Calculated properties

PBE+D3(BJ) predicts that NbPBr (space group P-6m2, no. 187) ((0001)-plane biaxial strain: -1.5%) has an average volume per atom of 19.3 Å^3/atom.
r²SCAN+D3(BJ) gives PHF2 (space group P212121, no. 19) an average volume per atom of 12.2 Å^3/atom.